Simulation summary

crystal, case, method, remark, result
amorphous indium gallium zinc oxide with an atomic ratio of In:Ga:Zn = 2:3:1, "Ga atom (bonded to 5 O; 3.76 Å from the defect) at an O vacancy (charge +2; the missing O was bonded to 1 In and 2 Ga; nearest metals Ga at 1.9 Å, Ga at 2.3 Å, In at 2.5 Å, In at 3.0 Å and Ga at 3.2 Å)", LAK on r2SCAN geometries, such values missed their lab check; a learned potential made the glass, NQCC C_Q for Ga-71 9.3 MHz
amorphous oxide of Ga and Zn in the atomic ratio 5:1, "Ga atom (bonded to 4 O at 1.81 to 1.92 Å), pristine structure from quench run 6", LAK on r2SCAN geometries, such values missed their lab check; a learned potential made the glass, NQCC C_Q for Ga-71 -20.9 MHz
amorphous oxide of Ga and Zn in the atomic ratio 2:1, "Ga atom (bonded to 4 O; 2.76 Å from the defect) at an O vacancy (charge 0; the missing O was bonded to 2 Ga and 1 Zn; nearest metals Zn at 1.3 Å, Ga at 1.6 Å, Ga at 2.8 Å, Ga at 3.2 Å and Ga at 3.5 Å)", HSE06 on r2SCAN geometries, such values missed their lab check; a learned potential made the glass; includes a lasting rearrangement of the glass, NQCC C_Q for Ga-71 20.5 MHz
amorphous indium gallium zinc oxide with an atomic ratio of In:Ga:Zn = 1:4:1, "Ga atom (bonded to 5 O; 2.87 Å from the defect) at an O vacancy holding two H (charge 0; as two H on metals; the missing O was bonded to 1 In, 1 Ga and 1 Zn; nearest metals Zn at 2.1 Å, Ga at 2.2 Å, In at 2.6 Å, Ga at 2.8 Å and Zn at 3.1 Å)", DFT-r2SCAN, such values missed their lab check; a learned potential made the glass, NQCC C_Q for Ga-71 23.2 MHz; ηQ 0.43
amorphous Ga₂O₃ (a-Ga₂O₃), "Ga atom (bonded to 5 O at 1.87 to 2.06 Å), pristine structure from quench run 7", r2SCAN with semicore states, such values missed their lab check; a learned potential made the glass, NQCC C_Q for Ga-71 -21.3 MHz
amorphous oxide of In and Ga in the atomic ratio 1:2, "Ga atom (bonded to 4 O; to 5 O without the defect; 3.27 Å from the defect) at interstitial H (charge -1; as H on metal; nearest metals Ga at 1.5 Å, Ga at 2.8 Å, Ga at 3.0 Å, Ga at 3.3 Å and In at 3.4 Å)", HSE06 on r2SCAN geometries, such values missed their lab check; a learned potential made the glass; usually not the lowest form at this charge, NQCC C_Q for Ga-71 14.4 MHz
amorphous Ga-Zn oxide (Ga:Zn = 1:2), "Ga atom (neighbours O at 1.74, 1.76 and 1.79 Å; nearest metal Zn at 3.02 Å; 2.45 Å from the defect) at an O vacancy (charge +2; the missing O was bonded to 1 Ga and 2 Zn; nearest metals Zn at 2.4 Å, Ga at 2.4 Å, Zn at 3.0 Å, Zn at 3.2 Å and Zn at 3.5 Å)", HSE06 on r2SCAN geometries, such values missed their lab check; a learned potential made the glass, NQCC C_Q for Ga-71 69.5 MHz; ηQ 0.24
amorphous oxide of In and Ga in the atomic ratio 1:5, "Ga atom (bonded to 4 O; 3.68 Å from the defect) at interstitial H (charge -1; as H on metal; nearest metals Ga at 1.5 Å, In at 2.3 Å, Ga at 2.3 Å, Ga at 3.5 Å and Ga at 3.5 Å)", DFT-r2SCAN, such values missed their lab check; a learned potential made the glass; usually not the lowest form at this charge; includes a lasting rearrangement of the glass, NQCC C_Q for Ga-71 20.0 MHz; ηQ 0.70
amorphous oxide of In and Ga in the atomic ratio 1:1, "Ga atom (bonded to 4 O; 3.22 Å from the defect) at an O vacancy holding one H (charge -1; as H on metal; the missing O was bonded to 1 In and 2 Ga; nearest metals Ga at 1.6 Å, Ga at 1.6 Å, In at 2.3 Å, In at 3.4 Å and Ga at 3.6 Å)", HSE06 on r2SCAN geometries, "such values missed their lab check; a learned potential made the glass; metals trap two of the electrons, and in HSE06 such forms are almost never as stable as charge +1", NQCC C_Q for Ga-71 16.5 MHz
amorphous indium gallium zinc oxide with an atomic ratio of In:Ga:Zn = 3:2:1, "Ga atom (bonded to 6 O; 3.04 Å from the defect) at interstitial H (charge +1; as a hydroxyl; nearest metals In at 2.4 Å, In at 2.6 Å, Ga at 3.0 Å, In at 3.1 Å and In at 3.3 Å)", LAK on r2SCAN geometries, such values missed their lab check; a learned potential made the glass, NQCC C_Q for Ga-71 -17.4 MHz
amorphous indium gallium zinc oxide with an atomic ratio of In:Ga:Zn = 1:2:1, "Ga atom (bonded to 4 O; 2.46 Å from the defect) at interstitial H (charge +1; as a hydroxyl; nearest metals Ga at 2.4 Å, Ga at 2.5 Å, In at 2.6 Å, Ga at 2.7 Å and In at 3.0 Å)", DFT-r2SCAN, such values missed their lab check; a learned potential made the glass, NQCC C_Q for Ga-71 15.4 MHz; ηQ 0.58
amorphous In-Ga oxide (In:Ga = 2:1), "Ga atom (bonded to 5 O at 1.87 to 2.07 Å), defect-free, quenched sample 4", r2SCAN with semicore states, such values missed their lab check; a learned potential made the glass, NQCC C_Q for Ga-71 32.1 MHz